Computed values

At the r2SCAN+rVV10 level, KGaGe₄Se₁₀ in I-4, no. 82 shows a formation energy from the elements of -0.46 eV/atom.

According to GGA-PBEsol, hexagonal zirconium monoxide in P-62m, no. 189 has a formation energy from the elements of -2.79 eV/atom.

At the r2SCAN meta-GGA level, Sc₆Nb₁₂C₁₇ (scandium niobium carbide) in P-31m, no. 162 shows a formation energy from the elements of -0.68 eV/atom.

According to r2SCAN+U, Sr3Fe2O7 in I4/mmm has a formation energy from the elements of -2.40 eV/atom.

According to r2SCAN+rVV10, InAsP6 in R3m has a formation energy from the elements of -0.02 eV/atom.

According to HSE06+D3, ZnAlAsTe in R3m, no. 160 has a formation energy from the elements of -0.49 eV/atom.

At the r2SCAN meta-GGA level, RbBa₂O(PO₄) in I4/mcm, no. 140 shows a formation energy from the elements of -2.81 eV/atom.

According to r2SCAN meta-GGA, Pb₂Sc₄Ta₃N₆ (lead scandium tantalum nitride) in R3m, no. 160 has a formation energy from the elements of -1.44 eV/atom.

At the r2SCAN meta-GGA level, Hf₃MoN₄ (hafnium molybdenum nitride) in Pm-3m, no. 221 shows a formation energy from the elements of -1.48 eV/atom.

According to r2SCAN meta-GGA, Sc3Zr8WN12 in C2/m has a formation energy from the elements of -1.86 eV/atom.

According to r2SCAN meta-GGA, Yb₆Ni₁₆Si₇ (ytterbium nickel silicide) in Fm-3m, no. 225 has a formation energy from the elements of -0.59 eV/atom.

At the r2SCAN meta-GGA level, Hf₇ZrO₁₆ (hafnium zirconium oxide) in P1, no. 1 shows a formation energy from the elements of -3.77 eV/atom.

According to r2SCAN meta-GGA, Y2Ni2O7 in Fd-3m has a formation energy from the elements of -2.28 eV/atom.

At the r2SCAN+rVV10 level, Cs₂LiAlAsP in P-1, no. 2 shows a formation energy from the elements of -0.70 eV/atom.

At the r2SCAN+U level, Sr₈Mn₇TaSe₈O₄₈ in C2, no. 5 shows a formation energy from the elements of -1.88 eV/atom.

According to r2SCAN meta-GGA, BaSrSiO4 in Pnma has a formation energy from the elements of -3.29 eV/atom.